Crystal  Case  Theory  Remark  Result
amorphous SiO2 surface model (OH coverage = 4.1 nm⁻²)  band of the Si-O stretch of OH bonded to Si (mixed with the motion of the slab's own bonds; 2 modes per cell) at the reacting site after the step O-H* + O-SiMe2(NMe2)* → (O)2SiMe2* + HNMe2 (earlier: SiMe2(NMe2)2 binds at O-H and loses NMe2 as HNMe2), 1.5 nm² cell  rev-vdW-DF2  such values missed their lab check in r2SCAN+rVV10; one small patch, and a learned potential made the glass; the product may have lower forms  harmonic vibrational frequency (intensity-weighted average) 954 cm-1
dissociative electron capture by gaseous ReO(OH) to give Re(OH) + O⁻  -  r2SCAN-D4//ωB97X-D3(BJ)  not checked against measurements  reaction threshold energy from thermochemistry at 0 K 5.65 eV